DFT results

W substituting for Mo at the (112)[1-10] symmetric tilt grain boundary in C11b MoSi2, most stable site, one solute atom per 0.82 nm² / r²SCAN / distance from the W solute to the nearest Si atom 2.59 Å / distance from the W solute to the nearest Mo atom 3.37 Å / Bader charge of solute W 0.32 e / volume of the Voronoi polyhedron around the W solute 15.6 Å^3